Crystal	System	Theory	Remark	min. d(F–Hf), adsorbate F to surface Hf [Å]	min. d(W–O), adsorbate W to surface O [Å]	Largest change in W–F bond distance upon adsorption [Å]
WF6/m-HfO2(001) (clean surface)	intact molecule, surface coverage 0.95 nm^-2	r2SCAN+rVV10	the surface is metastable, as it has a lower form; at best metastable, as a reacted form is lower in r2SCAN+rVV10; a bond of the surface opens	2.13	1.72	0.313